Calculated properties

rev-vdW-DF2 predicts that an adlayer of Al(CH₃) on the Al-terminated (110) facet of ZrAl₃ in the D0₂₃ structure (slab cell with a surface area of 1.47 nm²) has a work function (8.2 per nm²) of 4.52 eV, a mean Bader charge per adsorbate (8.2 per nm²) of 0.04 e, a work function (9.5 per nm²) of 4.30 eV, a work function (10.2 per nm²) of 4.40 eV and a work function (10.9 per nm²) of 4.10 eV. RPBE on rescaled r2SCAN geometries predicts that a freestanding 1.31 nm (110) film of Al₃Ru₂ [I4/mmm] (6-layer slab) (remark: this method missed its lab check on elements' work functions) has a work function of 4.43 eV. r2SCAN+rVV10 gives initially bare Ru(10-10), after adsorbing 8.7 H per nm² (0.92 nm² cell) (remark: its electronic state is in doubt; r2SCAN+rVV10's magnetism here may be an artefact; this method missed its lab check on level shifts) a work function of 5.65 eV and a change in work function from the unmodified surface of 0.79 eV. rev-vdW-DF2//r2SCAN+rVV10 gives cobalt (0001) surface, bare before adsorption, with 14.3 × 10¹⁴ H atoms/cm² adsorbed (0.63 nm² slab cell) (remark: r2SCAN+rVV10 missed its lab check on level shifts) a work function of 5.19 eV and a change in work function from the unmodified surface of -0.05 eV. r2SCAN meta-GGA predicts that a suspended 0.81 nm diameter [100]-oriented nanowire of HfAl₃ [I4/mmm] (D022, Al₉Hf₃ per repeat unit, i.e. 12 atoms) (remark: this method missed its lab check on elements' work functions; magnetic here, unlike the bulk, perhaps spuriously) has a work function of 3.90 eV. RPBE on rescaled r2SCAN geometries gives a free-standing 0.81 nm diameter [111] nanowire of OsAl [Pm-3m] (20 atoms per repeat, as Al10Os10) (remark: this method missed its lab check on elements' work functions; partly reconstructed from the ideal cut) a work function of 4.66 eV. r2SCAN+rVV10 predicts that the clean ZrN(100) surface after uptake of 7.2 S atoms/nm² (0.84 nm² slab cell) (remark: a rebuilt layer, which a real surface needn't reach; the slab may be too thin) has a work function of 5.33 eV and a change in work function from the unmodified surface of 3.04 eV. RPBE on rescaled r2SCAN geometries predicts that a free-standing 0.78 nm diameter [110] nanowire of W2N [I41/amd] (24 atoms per repeat, as W16N8) (remark: this method missed its lab check on elements' work functions; partly reconstructed from the ideal cut) has a work function of 4.31 eV.